First-principles data

RS-DDH predicts that C₆H₆BFO₂ (No. 14) (-1% biaxial strain in the (010) plane) has a calculated VBM–CBM gap of 6.5 eV. HSE06+D3(BJ) predicts that CCl2F3I (Cmce) (-2.4% uniaxial strain along [001]) has a calculated VBM–CBM gap of 3.4 eV.